Computed values

crystal  space group  method  average partial charge on carbon by Bader partitioning [e]  average partial charge on hydrogen by Bader partitioning [e]  average partial charge on oxygen by Bader partitioning [e]  average partial charge on nitrogen by Bader partitioning [e]
C₁₂H₁₁NO₃  Pc  r2SCAN+rVV10  0.26  0.18  -1.26  -1.38